A rhenium-for-palladium substitution (RePd) in L12 Pd$_3$Sn (space group Pm$\bar{3}$m) (1 out of 24) was studied in LDA (remark: doubtful: it includes the strain energy of another functional's geometry), where its energy of substitution equals 2.89 eV.